When As on Si's site next to Mg on Si's site in 4H-SiC (P63mc) (4H polytype, charge 0, spin 1/2, on the quasi-cubic site of Si and the quasi-cubic site of Si, about C1 symmetry) is calculated with DD-PBE0 on HSE06 geometries, the total net spin on arsenic atoms is 0.00 electrons, the total net spin on carbon atoms is 0.90 electrons, the total net spin on magnesium atoms is 0.05 electrons and the total net spin on silicon atoms is 0.04 electrons.
When a B atom (bonded to 3 F, and to O of the surface) of intact adsorbed BF3 on amorphous HfO2 with 6.7 F per nm² (coverage 0.84 per nm²) is calculated with HSE06 ΔSCF on r2SCAN+rVV10 geometries (remark: not checked against measurements; one small patch, and a learned potential made the glass; the surface is metastable, as it has a lower form), the B 1s core-level shift with respect to B bound to 3 F atoms in gaseous BF3 is -3.11 eV.
When bulk diffusion of Pb in fcc Rh is calculated with PBEsol (remark: the same calculation in r2SCAN missed its lab check), the total activation energy for diffusion is 3.58 eV.
We ran r2SCAN on Re on Al's site in Al8SbAs7 (F-43m) (an ordered alloy, on the 16e site with 3 As + 1 Sb neighbours at a mean 2.49 Å) (remark: the spin is unsure) and found that its number of unpaired electrons per defect of charge +2 is 2, its number of unpaired electrons per defect of charge 0 is 0.0 and its m_loc(Re), q = +2, PAW-sphere projection is 1.51 Bohr magnetons.
We ran optB88-vdW//rev-vdW-DF2 on SiH3SiHSiH3 adsorbed on Co/Si-terminated CoSi(100) precovered with 1.3 iPr-amd per nm² (1.56 nm² cell, iPr-amd: N,N'-diisopropylacetamidinate) (remark: the same calculation in rev-vdW-DF2 missed its lab check on clean surfaces; the clean surface's cell may differ in width) and found that its ΔΔE_ads vs. clean surface (positive = weaker binding) is 0.73 eV.
We ran HSE06 on r2SCAN geometries on an O atom (bonded to 1 Ga and 2 Zn; 3.38 Å from the defect) at interstitial H (charge -1; as H on metal; nearest metals Zn at 1.6 Å, Zn at 1.7 Å, Zn at 2.5 Å, Zn at 3.0 Å and Ga at 3.0 Å) in amorphous Ga-Zn oxide (Ga:Zn = 1:5) (remark: such values missed their lab check; a learned potential made the glass; usually not the lowest form at this charge; includes a lasting rearrangement of the glass) and found that its ¹⁷O QCC (C_Q) is 4.33 MHz.
When an O atom (bonded to 2 In and 1 Ga; 3.93 Å from the defect) at interstitial H (charge -1; as H on metal; nearest metals Ga at 1.6 Å, In at 2.8 Å, In at 3.1 Å, In at 3.3 Å and Ga at 3.3 Å) in amorphous oxide with a metal composition of In:Ga:Zn = 4:1:1 is calculated with LAK on r2SCAN geometries (remark: such values missed their lab check; a learned potential made the glass; usually not the lowest form at this charge), the ¹⁷O QCC (C_Q) is 3.63 MHz.
When aqueous Si–Si oxidation with ClO⁻ as the oxidant at the Si(OH)2-Si edge unit of a Si(100) cluster model (ten-atom Si cage, dangling bonds saturated with hydrogen) (etchant conc. 1 M, single-step oxidation, 3 added explicit H₂O) is calculated with ωB97M-V/SMD//B3LYP-D4 (remark: this method missed its lab check), the E_elec(RC) rel. to isolated reactants is -65.6 kJ mol⁻¹, the electronic energy of the transition state relative to the separated reactants (2 Si-O bonds form, Si-Si breaks and O-Cl breaks) is -44.7 kJ/mol and the ΔE_elec of the product complex vs. separated reactants is -568.2 kJ mol⁻¹.
We ran r2SCAN + one-dimensional multiphonon theory with HSE06 coupling on interstitial O in monoclinic ZrO2 (P21/c) (net spin 1 μB at charge +1 and 0 μB at charge 0) (remark: one charge is never the lowest (negative U); one vibration describes it poorly; the host also self-traps holes; from an extrapolated curve; such values missed their lab check badly, and real capture can be far faster) and found that its direct non-radiative multiphonon capture cross-section for holes at 300 K, defect initially in charge state 0 is 6.5e-18 cm².
We ran rev-vdW-DF2 on a bilayer of SnSSe (S-Sn-Se from the bottom) in AbC BcA stacking (site letters run upward through the stack, cations lowercase and anions uppercase) (remark: not checked against measurements; sensitive to the choice of valence shells) and found that its relative stacking energy (AbC AbC taken as zero) is 25.94 meV per unit cell and its vertical separation between the closest atomic planes of neighboring layers is 3.081 Å.
When the etch step *WO + *Cl → WOCl(g) (the W is an adatom, and takes Cl from the terrace) on Cl-covered W(110) (0.9 Cl atoms per nm² on the terrace) (periodic surface cell, 1.13 nm² in area) is calculated with r2SCAN+rVV10 (remark: not checked against measurements; a higher saddle may lie on the way; the open-shell product is less sure; the saddle may be that of another motion), the max_(i<j) (Ej − Ei) along the reaction path, including desorption is 6.73 eV.
We ran r2SCAN+rVV10 on the band of the rock of SH2 bonded to Zn (mixed with the wag of SH2 bonded to Zn; the lower in wavenumber of 2 such; 2 modes per cell) at the reacting site before the step S-H* + HfCl4 → S-HfCl3* + HCl on zinc-blende ZnS(110) with 1 ML of H2S (one per surface Zn), one-third dissociated into SH and H (computational cell 1.2 nm² in area) (remark: not checked against measurements) and found that its IR intensity per cell with the field normal to the surface is 3.4 km/mol.